Simulation summary

Crystal, Space group, Case, Functional, Remark, Result, measured
cubic C(1 1 0), "Fd-3m, No. 227", 15.1 Å film with H-terminated surfaces, HSE06@PBE, -, calculated E_gap 2.7 eV, "bulk C (diamond, Fd-3m): band gap = 5.4 eV (298 K)"
monoclinic SSeSn, "P2/m, No. 10", "free-standing 2D crystal, 2-layer stack", PBEsol+D3, -, EA 5.2 eV, -
rhombohedral GaIn2O6Sc, "R3, No. 146", -, DFT-PBE, -, shear modulus (VRH average) 69.37 GPa; Hill-averaged Young's modulus 182.1 GPa; Γ-point frequency of the computational cell's topmost phonon branch 609.4 1/cm; ΔE_mix vs. R3c ScInO3 and R3c GaInO3 3.105 meV atom⁻¹; Poisson's ratio from the Hill-averaged bulk and shear moduli 0.313; longitudinal wave velocity of the polycrystalline aggregate 6.481 km/s, -
monoclinic FeKSe2, "C2/c, No. 15", -, DFT-r2SCAN, -, unit cell dimension a 7.362 Å; unit cell dimension b 11.78 Å; c lattice constant 5.666 Å, -
NiSi, -, "(001) film, about 9 Å thick, with Pt for the outermost Ni", DFT-r2SCAN, -, work function φ 4.9 eV, -
hexagonal C2CrSc, "P63/mmc, No. 194", -, MACE-MPA-0 (machine-learned potential), -, formation enthalpy -0.4 eV per atom, -
rock-salt RbBr, Fm-3m, "(001) surface, 10.2 Å film", DFT (LDA), -, calculated E_gap 4.5 eV, bulk RbBr (Fm-3m): band gap = 7.7 eV (single crystal)
cubic Pb4SeTe3, "Pm-3m, No. 221", -, PET-OMat-S (machine-learned potential), doubtful: the cell and its end members may not have kept one structure, ΔE_mix vs. Fm-3m PbSe and Fm-3m PbTe 17.77 meV atom⁻¹, -